Na2S2O6·2H2O in Pnma
functional: r²SCAN
shear modulus μ: 15.9 GPa
modulus of elasticity in tension: 39.7 GPa
ν: 0.25
density: 2.22 g/cm3
bulk modulus of elasticity: 26.1 GPa
universal elastic anisotropy (AU): 0.30
experiment: density 2.18 g/cm³

NaYbSe2 in R-3m
functional: r²SCAN
shear modulus μ: 23.9 GPa
modulus of elasticity in tension: 59.7 GPa
ν: 0.25
density: 5.86 g/cm3
bulk modulus of elasticity: 39.5 GPa
universal elastic anisotropy (AU): 0.58

Hf4VZn3 in P4/mmm
functional: r²SCAN
shear modulus μ: 57.6 GPa
modulus of elasticity in tension: 150 GPa
ν: 0.30
density: 11.1 g/cm3
bulk modulus of elasticity: 125 GPa
universal elastic anisotropy (AU): 1.5

Mg2VO4 in I41/amd
functional: r2SCAN+U
shear modulus μ: 53.7 GPa
modulus of elasticity in tension: 146 GPa
ν: 0.36
density: 3.76 g/cm3
bulk modulus of elasticity: 169 GPa
universal elastic anisotropy (AU): 9.4
experiment: Mg2VO4 (spinel, Fd-3m): density 3.66 g/cm³ (X-ray density)